SrCaAlTaO₆ in F-43m, no. 216
functional: r²SCAN
remark: doubtful: the cell and its end members may not have kept one structure
energy of mixing from Sr2AlTaO6 and Ca2AlTaO6 in the Fm-3m structure: 3.243 meV/atom